First-principles data

formula & space group & method & formation energy [eV/atom] \\
\hline
ZrHfN2 & Pmmn & r2SCAN meta-GGA & -2.0 \\
InTiGa$_{2}$ & P4/mmm, No. 123 & r2SCAN meta-GGA & -0.2 \\
Ca$_{3}$NbVO$_{8}$ & Cm, No. 8 & r2SCAN meta-GGA & -3.1 \\
PbSnS$_{2}$ & R$\bar{3}$m, No. 166 & PET-OMat-S (machine-learned potential) & -0.5 \\
RuNiCu & I4mm, No. 107 & DFT (PBEsol) & 0.2 \\
BaLaTe$_{2}$ & R$\bar{3}$m, No. 166 & SevenNet-0 (machine-learned potential) & -1.8 \\
RhCu$_{2}$Zn$_{4}$ & I4/mmm, No. 139 & r2SCAN meta-GGA & -0.2 \\
ordered In$_{0.5}$Al$_{0.5}$As$_{0.5}$P$_{0.5}$ & P222$_{1}$, No. 17 & DFT (PBEsol) & -0.3 \\